DFT results

Crystal; Case; Functional; Remark; ⁶⁷Zn quadrupole coupling C_Q (eQV_zz/h) [MHz]; Quadrupolar asymmetry
glassy InGaZnO4; "Zn atom (bonded to 4 O; 3.05 Å from the defect) at an O vacancy holding one H (charge -1; as H on metal; the missing O was bonded to 2 In and 1 Zn; nearest metals In at 2.0 Å, In at 2.1 Å, Zn at 2.4 Å, Ga at 2.8 Å and Ga at 2.9 Å)"; r2SCAN; "such values missed their lab check; a learned potential made the glass; metals trap two of the electrons, and in HSE06 such forms are almost never as stable as charge +1"; 20.2; 0.42